DFT results

LiAc2MoO6 (space group P21/c) by r2SCAN+U -> distance between the nearest molybdenum and oxygen atoms 1.93 Å, distance between the nearest lithium and oxygen atoms 2.10 Å, distance between the nearest actinium and oxygen atoms 2.51 Å